Simulation summary

tantalum pentoxide (100)/Sr4P2O(101) junction by r2SCAN+rVV10 -> work of separation 1.52 J/m², shortest distance across 1.93 Å, interface dipole 2.22 eV